Simulation summary

According to EAM (force field), Cu3AgAl3 (space group P1) (P1 ordering, 42% unlike pairs) has an energy relative to the P1 order with 50% unlike pairs of 0.206 meV/atom.